DFT results

(101)-oriented alpha-cristobalite SiO2 with a silanol number of 4.9 OH/nm2 (all single silanols), reaction O-AlMeCl* + OH → O-AlCl(CH2)* + H2O (hydrogen abstraction by a radical; following O-H* + AlMe2Cl → O-AlMeCl* + CH4; the grafted Al is bonded to one O and one OH of the surface), 1.63 nm² supercell | RPBE//r2SCAN+rVV10 (remark: not checked against measurements) | net energy change from isolated reactants to isolated products -0.81 eV | energy of the adsorbed products relative to the separated reactants, prior to desorption -0.88 eV | desorption energy of the gas-phase product 0.07 eV
the reaction Hf(HN(CH3)2)(N(CH3)2)2(NH2)(Cp)* → Hf(N(CH3)2)2(NH2)(Cp)* + HN(CH3)2* on Hf/N-terminated HfN(100) | optB88-vdW//rev-vdW-DF2 (remark: this method puts whole depositions too far uphill) | ΔEr (each adsorbed species calculated separately) -0.90 eV
the reaction CH3CHCH3* → CH3CCH3* + H* on Al/Cu-terminated η2-CuAl(001) (axes b < c < a) | RPBE//rev-vdW-DF2 (remark: not checked against measurements) | ΔEr (each adsorbed species calculated separately) 0.75 eV
decomposition of surface-bound CH3CH2OH to surface-bound CH2CH2OH and hydrogen adatom on Pt(111) | r2SCAN+rVV10//rev-vdW-DF2 (remark: not checked against measurements) | ΔEr (each adsorbed species calculated separately) -0.30 eV
Ta(CH3O)4N* decomposition to Ta(CH3O)4* + N* on the N termination of ε-TaN(10-11) | rev-vdW-DF2 (remark: this method puts whole depositions too far uphill) | ΔEr (each adsorbed species calculated separately) -0.13 eV
reaction Rh(CH2CHCHCH2)(Cp)* → Rh(cyclo[CCHCHCHCH])(CH2CHCHCH2)* + H* on Rh(100) | optB88-vdW//rev-vdW-DF2 (remark: this method puts whole depositions too far uphill; an adsorbate's ring lies on the surface, and has nearly left its metal) | ΔEr (each adsorbed species calculated separately) -0.70 eV
reaction NH3* + Cl* → NH2* + HCl* on the Al/Ru-terminated RuAl(110) surface | optB88-vdW//rev-vdW-DF2 (remark: not checked against measurements) | ΔEr (each adsorbed species calculated separately) 1.44 eV
the reaction Si3H8* → SiH3SiH2* + SiH3* on Si-terminated C54-TiSi2(111) precovered with 5.9 I per nm², 1.36 nm² cell | optB88-vdW//rev-vdW-DF2 (remark: not checked against measurements; it may split as it lands; the layer rearranges into a higher form than its reference, and a lower one may exist; the surface itself rearranges; the layer has a lower arrangement that the search missed) | ΔEr (each adsorbed species calculated separately) -0.07 eV
amorphous Ta3N5, reaction Ta-N + H2 → Ta-H + H-N of one molecule with one Ta-N bond, at one 2.18 Å bond picked as typical, with the attacked Ta bonded to 6 N, and the leaving N to 3 Ta at angles of 92° and 95° to the bond | r2SCAN+rVV10 (remark: this method missed its lab check on reaction energies; a learned potential made the glass; other bonds change too; the search is unsure in glasses with a metal; the attacked bond doesn't fully break) | energy of reaction from the separated gas molecule and glass, negative when energetically favored 0.57 eV
reaction Si2H6* → 2 SiH3* on Si-terminated tetragonal MoSi2(112) precovered with 19.4 Mo per nm², surface cell area 1.24 nm² | rev-vdW-DF2 (remark: not checked against measurements; the surface itself rearranges; the layer rearranges into a lower form than its reference; an adsorbed state may be short-lived; it may split as it lands) | ΔEr (each adsorbed species calculated separately) -1.94 eV
SiH2I2* dissociation to SiH2I* and I* on the Co/Si-terminated CoSi(100) surface at a preadsorbed CO coverage of 3.4 nm⁻², surface cell area 1.17 nm² | optB88-vdW//rev-vdW-DF2 (remark: not checked against measurements; an adsorbed state may be short-lived) | ΔEr (each adsorbed species calculated separately) -0.63 eV
N(CH3)2* + SiF* formation from SiFN(CH3)2* on the (210) plane of HfSi with a terminating Si layer (unit cell edges b < c < a) | optB88-vdW//rev-vdW-DF2 (remark: not checked against measurements) | ΔEr (each adsorbed species calculated separately) 0.74 eV
*CH3CH(CH3)NCHCHNC(CH3)CH3 + *O → *CH3CH(CH3)NCHCNC(CH3)CH3 + *OH on Ni(111) | r2SCAN+rVV10//rev-vdW-DF2 (remark: not checked against measurements) | ΔEr (each adsorbed species calculated separately) -0.18 eV
Si3H8* + Cl* → SiH3SiH2SiH2* + HCl* on Ni/Si-terminated NiSi(111) with 6.9 Cl·nm⁻² preadsorbed, surface cell area 1.16 nm² | optB88-vdW//rev-vdW-DF2 (remark: not checked against measurements; an adsorbed state may be short-lived; the layer rearranges into a higher form than its reference, and a lower one may exist) | ΔEr (each adsorbed species calculated separately) 0.32 eV
loss of one F atom from adsorbed CF3C(O)O to the Ir(111) surface, leaving CF2C(O)O* and F*, at an oxygen precoverage of 5.8 atoms per nm², surface cell area 1.03 nm² | rev-vdW-DF2 (remark: not checked against measurements) | ΔEr (each adsorbed species calculated separately) 0.65 eV
otherwise bare Si(001) 2×1 surface whose outermost layer is Ge, reaction C3H7* → H* + C3H6(g) (β-hydride elimination; the group's β H atom goes to a surface Ge atom that is two bonds from its site) at the two atoms of one dimer (Ge-C3H7 and Ge-H), 2.36 nm² supercell | r2SCAN+rVV10 (remark: not checked against measurements; a state with two lone dangling bonds may have a lower, spin-polarized form) | energy of reaction including desorption of the gaseous product 1.87 eV | reaction energy to the adsorbed products, before desorption 1.06 eV | desorption energy of the gas-phase product 0.81 eV
β-Si3N4(0001) with 6.0 NH2 and 6.0 NH per nm², etch step (*N)2HfF2 + HF(g) → (*N)HfF3 + *NH (HF breaking the Hf-N back bond; once the site has reacted with 1 HF; Hf in place of the reacting Si atom; the site also has a dative bond to *NH; the site also has a dative bond to *NH2), 1.50 nm² cell | RPBE//r2SCAN+rVV10 (remark: not checked against measurements; other bonds change too) | E(product) − E(separated reactants) at the best site found -1.31 eV
Si52N56H16 supercell representing Si-rich amorphous SiN:H with 13 at% H, reaction Si-Si + HCl → Si-Cl + H-Si of one molecule with one Si-Si bond, one typical bond, r = 2.44 Å, attacked Si with CN_N = 3 and CN_Si = 1, leaving Si with CN_N = 3 and CN_Si = 1, leaving-atom angles to the bond 90°/114°/119° | rev-vdW-DF2 on r2SCAN+rVV10 geometries (remark: the same calculation in r2SCAN+rVV10 missed its lab check on reaction energies; the glass is a bond-switching model) | energy of reaction from the separated gas molecule and glass, negative when energetically favored 1.65 eV
hydrogenated amorphous silicon carbide (SiC:H) with 42% H (modelled as Si40C44H60), reaction Si-CH3 + H2S → Si-SH + CH4 of one molecule with one Si-CH3 bond, at one 1.86 Å bond picked as typical, with the attacked Si bonded to 4 C, and the leaving C to 3 H and 1 Si at angles of 107°, 113° and 114° to the bond | PBE0-D3(BJ) on r2SCAN+rVV10 geometries (remark: the same calculation in r2SCAN+rVV10 missed its lab check on reaction energies; the glass is a bond-switching model) | E(reacted glass) + E(gas-phase by-product) − E(pristine glass) − E(gas-phase reactant) -0.91 eV
reaction HCOOH* → HCO* + OH* on Mo(321) precovered with 2.4 (Cp) per nm², surface cell area 1.67 nm² | optB88-vdW//rev-vdW-DF2 (remark: not checked against measurements; the layer rearranges into a lower form than its reference; the layer has a lower arrangement that the search missed) | ΔEr (each adsorbed species calculated separately) -1.58 eV
a-ZnSnO3, reaction Sn-O + NH3 → Sn-NH2 + H-O of one molecule with one Sn-O bond, for cleavage of an individual 1.96 Å Sn–O bond chosen for a low-lying transition state, target Sn bearing 5 O, departing O shared by 1 Sn and 2 Zn at 110° and 112° to that bond | r2SCAN+rVV10 (remark: this method missed its lab check on reaction energies; a learned potential made the glass; other bonds change too; the search is unsure in glasses with a metal; the attacked bond doesn't fully break; includes a lasting rearrangement of the glass) | energy of reaction from the separated gas molecule and glass, negative when energetically favored 0.34 eV
H-loss step SiH3Br* → SiH2Br* + H* on the ScSi(010) slab (Sc/Si-terminated, bulk cell edges c < a < b) | r2SCAN+rVV10//rev-vdW-DF2 (remark: not checked against measurements; a bond is so stretched that an adsorbate may be little more than its pieces) | ΔEr (each adsorbed species calculated separately) -0.68 eV
Al(C2H5)2F(ads) → Al(C2H5)F(ads) + C2H5(ads) on NiAl(100) with Al termination | r2SCAN+rVV10//rev-vdW-DF2 (remark: this method puts whole depositions too far uphill) | ΔEr (each adsorbed species calculated separately) -0.48 eV
(100) surface of HfF4, ligand transfer F* + Al(CH3)3 → CH3* + AlF(CH3)2, which hands CH3 to a top Hf atom (originally bonded to 6 F; already with 1 CH3 in place of as many F), 1.52 nm² surface cell | HSE06-D3(BJ)//r2SCAN+rVV10 (remark: not checked against measurements; the product has a lower form) | energy of reaction between the separated reactants and the separated products 0.79 eV | product desorption energy 2.03 eV